Calculated properties

* SbGaSe2Te [Pm]: r²SCAN+D3(BJ) cell volume per atom 28.1 A^3/atom
* CeAu4Zn2 [I4/mmm]: r²SCAN+SOC magnetization M 0.13 μ_B/atom
* CrTi2Ge2 [P4/mbm], tungsten replacing titanium (WTi), 1 in 12: r²SCAN+SOC DOS within ~0.4 eV of EF 0.552 states/eV per atom
* SnGe4 [Cm], bismuth replacing tin (BiSn) (site 1 of 2), 1 in 6: mBEEF DOS within ~0.4 eV of EF 0.150 states/eV per atom
* palladium ditelluride (PdTe2) [Pa-3]: HSE03 calculated occupied-unoccupied gap 0.000 eV
* Ta2W3S5Se5 [Cm], neutral native tungsten interstitial (W_{i}), 30-atom cell: optB88-vdW DOS within ~0.4 eV of EF 0.262 states/eV per atom
* MnCo2CuN [P2/m], chromium replacing copper (CrCu), 1 in 6: GGA-PBEsol (remark: doubtful) substitution energy E_sub 0.09 eV
* Rh5Pt7 [C2/m], iridium replacing platinum (IrPt) (next to 6 Pt and 6 Rh), 1 in 21: OFR2 (remark: doubtful: it includes the strain energy of another functional's geometry) substitution energy E_sub 0.06 eV
* CaSnTeO6 [P312], (11-20) face, 10.6 Å film: rMS-RPBEl electron affinity χ 4.77 eV
* Sr2Ag [I4/mcm], (1 0 1) face, 7.9 Å film: HSE (remark: doubtful: it includes the strain energy of another functional's geometry) specific surface energy 0.40 J/m^2
* T′-phase lanthanum cuprate, titanium replacing copper (TiCu), 1 in 5: HSE DOS within ~0.4 eV of EF 0.045 states/eV per atom, spin polarisation in the vicinity of the Fermi level -100 %, net μ_spin per cell 4 μ_B, max. atomic spin moment ms 0.599 μ_B
* IrBiS [Pca2_1], (1 0 0) face, 6.1 Å film: HSE calculated VBM–CBM gap 0.72 eV
* HfZr2Ru3Ge2Si [Amm2]: HISS DOS within ~0.4 eV of EF 0.296 states/eV per atom
* Ca4Y3ScTe8 [R-3m], neutral calcium-on-tellurium antisite defect (CaTe) (next to 3 Ca, 1 Sc and 2 Y), 32-atom cell, from the pure elements: HSE (remark: doubtful: it includes the strain energy of another functional's geometry) ΔEf 5.40 eV
* Au4Cu [I4/m]: vdW-DF-cx DOS within ~0.2 eV of EF 0.272 states/eV per atom
* nickel diselenide (NiSe2), 2D slab: GGA-PBEsol electron affinity χ 4.83 eV
* FePt2Ni2 [R3m]: EAM (force field) single-crystal elastic constant C44 48.96 GPa, ν_VRH 0.370, longitudinal wave velocity of the polycrystalline aggregate 4.093 km/s, transverse acoustic velocity vT in polycrystalline form 1.859 km/s, Debye temperature from elastic wave velocities 269.9 K
* monoclinic silver carbonate, platinum replacing silver (PtAg), 1 in 12: TPSS net μ_spin per cell 1 μ_B, max. atomic spin moment ms 0.332 μ_B
* Nb5Pd4As4 [I4/m]: HSE calculated VBM–CBM gap 0.00 eV
* MgPd4Zn3 [P4/mmm], lead replacing magnesium (PbMg), 25% Pb: r²SCAN+SOC DOS within ~0.4 eV of EF 0.250 states/eV per atom
* Ca2IrNi4Sb3 [C222], copper replacing nickel (CuNi) (site 3 of 3), 1 in 12: r²SCAN substitution energy E_sub 0.22 eV
* YRh2Zn2 [P4/mbm], (1 0 0) face, 7.2 Å film: GGA-PBEsol vacuum work function 4.37 eV
* IrPt3Sb8 [R-3], (0001) surface, 3.7 Å film: GGA-PBEsol specific surface energy 0.74 J/m^2
* Cr3Ni [Pm-3n]: optB88-vdW DOS within ~0.4 eV of EF 1.418 states/eV per atom